Simulation summary

Within HISS, a Si dangling bond (backed by three Si) near the interface of HfSiO4 on Si(001) (0.5 Å into the Si from interface 2, the lower (001) face of Si against HfSiO4, total charge -1, reaction: Si-H + H in a bond of the channel → bare Si + H2) (remark: one path at one site in one model; the bonds that change differ from those named; the same calculation in HSE06 missed its lab check) is found to have an energy of the initial state relative to the neutral dangling bond alone, H2 in the gas and an electron at the conduction edge of Si of -0.44 eV, an energy of the transition state relative to the neutral dangling bond alone, H2 in the gas and an electron at the conduction edge of Si of 1.15 eV and an energy of the final state relative to the neutral dangling bond alone, H2 in the gas and an electron at the conduction edge of Si of 0.00 eV.